Computed values

Within DFT (PBEsol), Ba8Mg [I4/mmm] is found to have a density of states within about 0.4 eV of the Fermi level of 1.415 states/eV per atom.